Calculated properties

r²SCAN predicts that Ca3C in Cmme has an atomic volume of 28.8 A^3/atom.